Simulation summary

DFT-r2SCAN run on CrCo3 [I4/mmm] finished: mean density of states in a window of roughly ±0.2 eV centred on EF = 0.994 states/eV per atom, mean carrier speed at the Fermi energy = 3.067 10⁵ m/s, spin polarization ratio near the Fermi energy = -20.47 %, largest on-site spin moment = 1.625 μ_B
r2SCAN-L run on alpha-titanium, +1% biaxial strain in the (11-20) plane, other dimensions held finished: mean density of states in a window of roughly ±0.2 eV centred on EF = 1.080 states/eV per atom, mean carrier speed at the Fermi energy = 2.653 10⁵ m/s, energy relative to the unstrained structure = 1.738 meV atom⁻¹, mean in-plane stress σ∥ (positive = tensile) = 2.555 GPa
optB88-vdW run on CrSn3 [I4/mmm] finished: mean density of states in a window of roughly ±0.2 eV centred on EF = 0.522 states/eV per atom, spin polarization ratio near the Fermi energy = 12.23 %
DFT-HSE06 run on Ru [Fm-3m] finished: mean density of states in a window of roughly ±0.2 eV centred on EF = 0.802 states/eV per atom, mean carrier speed at the Fermi energy = 9.142 10⁵ m/s
DFT-HSE06 run on PtCu3Al [Imm2] finished: mean density of states in a window of roughly ±0.2 eV centred on EF = 0.255 states/eV per atom
r2SCAN+rVV10 run on Rh4NiAl5 [P4/mmm], on the lattice of Co4NiAl5 finished: mean density of states in a window of roughly ±0.2 eV centred on EF = 0.311 states/eV per atom
N12 run on ordered Zr0.5Ti0.5SnSe [P4mm], at 2 GPa finished: mean density of states in a window of roughly ±0.2 eV centred on EF = 0.420 states/eV per atom
DFT-r2SCAN run on TiFeNi2 [I4/mmm] (remark: doubtful) finished: mean density of states in a window of roughly ±0.2 eV centred on EF = 0.479 states/eV per atom, mean carrier speed at the Fermi energy = 4.318 10⁵ m/s, spin polarization ratio near the Fermi energy = -36.05 %, GH = 90.23 GPa, VRH Young's modulus = 232.5 GPa, C11 = 240.1 GPa